Within HSE, monoclinic Na2P2S6 (P2_1/m) is found to have a theoretical direct gap Eg^dir of 3.20 eV.
Within HSE, monoclinic AgP2 (P2_1/c) is found to have a theoretical direct gap Eg^dir of 1.34 eV, a density of 4.94 g/cm3 and a decomposition energy (negative if stable) of 0 meV atom⁻¹. In experiments on it, the density is 5.01 g/cm³.
Within HSE, KC3O5N4H (P-1) is found to have a theoretical direct gap Eg^dir of 3.84 eV.
Within HSE06+D3, rhombohedral TmTlTe2 (R-3m) (remark: 4f levels left out) is found to have a theoretical direct gap Eg^dir of 1.88 eV and a theoretical fundamental gap including spin–orbit effects of 0.60 eV.
Ba2HCl2F (P4/nmm) was studied in HSE, where its theoretical direct gap Eg^dir equals 5.01 eV.
cubic SnCaF6 (Fm-3m) was studied in HSE, where its theoretical direct gap Eg^dir equals 8.14 eV.
Within HSE, GaNb3O9 (C2/c) is found to have a theoretical direct gap Eg^dir of 5.06 eV and a theoretical fundamental gap including spin–orbit effects of 4.92 eV.
Within HSE, cubic BaKP (F-43m) is found to have a theoretical direct gap Eg^dir of 2.01 eV.
orthorhombic MnY2S4 (Cmc2_1) was studied in HSE, where its theoretical direct gap Eg^dir equals 2.24 eV.
Within HSE, AlTaO4 (Pbcn) is found to have a theoretical direct gap Eg^dir of 5.03 eV.
famatinite Cu3SbS4 (I-42m) was studied in HSE, where its theoretical direct gap Eg^dir equals 0.82 eV, its theoretical fundamental gap including spin–orbit effects equals 0.81 eV, its density equals 4.64 g/cm3 and its decomposition energy (negative if stable) equals -35 meV atom⁻¹. In experiments on it, the band gap is 0.74 eV (famatinite, 298 K) and the density is 4.687 g/cm³ (famatinite, 299 K, X-ray density).
Within r²SCAN+rVV10, tetragonal Bi2O3 (P-42_1c) is found to have a theoretical direct gap Eg^dir of 1.96 eV. When Bi2O3 (P-421c) is measured, the band gap is 2.58 eV (β, tetragonal).
orthorhombic InAsS3 (Cmc2_1) was studied in HSE, where its theoretical direct gap Eg^dir equals 2.06 eV.
triclinic Ga7Fe9O24 (P1) was studied in HSE, where its theoretical direct gap Eg^dir equals 3.63 eV.
tetragonal ZrCrCuSe4 (P4_122) was studied in r²SCAN, where its theoretical direct gap Eg^dir equals 0.25 eV.
Within HSE, monoclinic Bi5LaO9 (Cm) is found to have a theoretical direct gap Eg^dir of 2.13 eV.